WC gives a neutral zinc monovacancy in Ni3ZnSi2 [P6/mmm, hexagonal] (periodic cell with 36 atoms) a density of states within about 0.4 eV of the Fermi level of 0.457 states/eV per atom.

r2SCAN gives a zinc atom occupying a cobalt lattice site (next to 6 Co and 6 Ni) in Fe3Co2Ni5 [P3m1, trigonal] (doped with 25% zinc) a density of states within about 0.4 eV of the Fermi level of 0.909 states/eV per atom, a spin polarisation near the Fermi level of -67.49 %, a net spin moment of the cell of 28.53 μB and a largest spin moment on one atom of 2.782 μB.

r2SCAN predicts that a nickel atom occupying a cobalt lattice site in D019 WCo3 [P63/mmc, hexagonal] (1 of 18 replaced) has a density of states within about 0.4 eV of the Fermi level of 0.620 states/eV per atom, a spin polarisation near the Fermi level of 0.30 %, a net spin moment of the cell of 9.01 μB and a largest spin moment on one atom of 0.760 μB.

MN15-L predicts that Cd substituting for Mg (7-fold site) in Ba2Mg6Sn3 [P31m] (1 in 18) has a density of states within about 0.4 eV of the Fermi level of 0.365 states/eV per atom.

rev-vdW-DF2 predicts that a copper atom occupying a nickel lattice site (site 6 of 6) in Co5Pt3Ni6 [P3m1, trigonal] (doped with 16.7% copper) has a density of states within about 0.4 eV of the Fermi level of 1.151 states/eV per atom, a spin polarisation near the Fermi level of -62.48 %, a net spin moment of the cell of 12.1 μB and a largest spin moment on one atom of 1.766 μB.

vdW-DF-cx predicts that Rh substituting for Pt in Pt2Sn3 [P63/mmc] (8.33% Rh) (remark: doubtful) has a density of states within about 0.4 eV of the Fermi level of 0.333 states/eV per atom.

HSEsol predicts that Ba2MgAg3Sn4 [P-4m2, tetragonal] has a density of states within about 0.4 eV of the Fermi level of 0.366 states/eV per atom.

PBEsol predicts that RuCo2NiAl4 [P4/mmm, tetragonal] has a density of states within about 0.4 eV of the Fermi level of 0.491 states/eV per atom.

r2SCAN+rVV10 gives Co substituting for Ru in Ca2RuNiGe2 [P-4m2] (1 in 4) a density of states within about 0.4 eV of the Fermi level of 0.562 states/eV per atom, a spin polarisation near the Fermi level of 5.32 %, a net spin moment of the cell of 1.98 μB and a largest spin moment on one atom of 1.504 μB.

SOGGA gives Pd6CoAl2 [Fmmm] a density of states within about 0.4 eV of the Fermi level of 0.786 states/eV per atom, a spin polarisation near the Fermi level of -55.54 % and a largest spin moment on one atom of 1.834 μB.

AM05 gives a silver atom occupying a rhodium lattice site in ScRh2Si2 [I4/mmm, tetragonal] (1 of 10 replaced) a density of states within about 0.4 eV of the Fermi level of 0.481 states/eV per atom.

r2SCAN gives a neutral molybdenum monovacancy (next to 8 Ta) in TiTa2Mo3 [P4/mmm, tetragonal] (periodic cell with 24 atoms) a density of states within about 0.4 eV of the Fermi level of 1.138 states/eV per atom.

HSE06 predicts that mitrofanovite Pt3Te4 [R-3m, rhombohedral] has a density of states within about 0.4 eV of the Fermi level of 0.271 states/eV per atom.

HSE06+D3(BJ) gives HfZrSeTe3 [Cm] a density of states within about 0.4 eV of the Fermi level of 0.117 states/eV per atom.

r2SCAN gives an aluminum atom occupying an indium lattice site in Y6PtIn2 [P-62m, hexagonal] (1 of 6 replaced) a density of states within about 0.4 eV of the Fermi level of 1.236 states/eV per atom.

MS0 gives Sn substituting for Ga in Mg2Cu3Ga [P63/mmc] (25% Sn) (remark: doubtful) a density of states within about 0.4 eV of the Fermi level of 0.275 states/eV per atom.